When tetragonal CaZn6Al (P4/mmm) is calculated with r2SCAN meta-GGA, the ε2 at 0.5 eV excluding the intraband (Drude) term is 89, the ε2 at 0.75 eV excluding the intraband (Drude) term is 55, the ε2 at 1 eV excluding the intraband (Drude) term is 38, the ε2 at 1.25 eV excluding the intraband (Drude) term is 29, the ε2 at 1.5 eV excluding the intraband (Drude) term is 23 and the ε2 at 2 eV excluding the intraband (Drude) term is 16.
We ran r2SCAN meta-GGA on orthorhombic Ca3Rh (Pnma) and found that its ε2 at 3 eV excluding the intraband (Drude) term is 7.1 and its ε2 at 5 eV excluding the intraband (Drude) term is 2.3.
When tetragonal Nb3Al2 (P4/mbm) is calculated with r2SCAN meta-GGA, the ε2 at 3 eV excluding the intraband (Drude) term is 17 and the ε2 at 5 eV excluding the intraband (Drude) term is 9.6.
We ran r2SCAN meta-GGA on YbAgSi (P-62m) and found that its ε2 at 3 eV excluding the intraband (Drude) term is 14 and its ε2 at 5 eV excluding the intraband (Drude) term is 7.1.
We ran r2SCAN meta-GGA on tetragonal CaTa2Ir2 (I4/mmm) and found that its ε2 at 3 eV excluding the intraband (Drude) term is 12 and its ε2 at 5 eV excluding the intraband (Drude) term is 11.
We ran r2SCAN meta-GGA on La2Pd2AsP (P-6m2) and found that its ε2 at 3 eV excluding the intraband (Drude) term is 11 and its ε2 at 5 eV excluding the intraband (Drude) term is 8.3.
When tetragonal CaMg4Ge2 (P4_2/mnm) is calculated with r2SCAN meta-GGA, the ε2 at 3 eV excluding the intraband (Drude) term is 16 and the ε2 at 5 eV excluding the intraband (Drude) term is 5.0.
We ran r2SCAN meta-GGA on In3Ga3Sn (P63/m) and found that its ε2 at 0.5 eV excluding the intraband (Drude) term is 224, its ε2 at 0.75 eV excluding the intraband (Drude) term is 129, its ε2 at 1 eV excluding the intraband (Drude) term is 73, its ε2 at 1.25 eV excluding the intraband (Drude) term is 55, its ε2 at 1.5 eV excluding the intraband (Drude) term is 40 and its ε2 at 2 eV excluding the intraband (Drude) term is 15.